Calculated properties

crystal & case & theory & remark & isotropic ⁶⁷Zn hyperfine coupling [MHz] & principal ⁶⁷Zn hyperfine value (smallest in size) [MHz] & principal ⁶⁷Zn hyperfine value (middle in size) [MHz] & principal ⁶⁷Zn hyperfine value (largest in size) [MHz] \\
\hline
amorphous InGaZnO4 (cooled at 3 K/ps) & Zn atom (neighbours O at 1.91, 1.95 and 1.98 Å; nearest metal In at 2.95 Å; 2.08 Å from the defect) at an O vacancy (charge +1; the missing O was bonded to 1 Ga and 3 Zn; nearest metals Ga at 1.8 Å, Zn at 2.1 Å, Zn at 2.9 Å, Zn at 3.1 Å and Ga at 3.3 Å) & r2SCAN & not checked against measurements; a learned potential made the glass; it may ionize in a larger cell; the isotropic part lacks core polarization; this form is never the stable one in HSE06 & 42.4 & 38.7 & 41.4 & 47.3 \\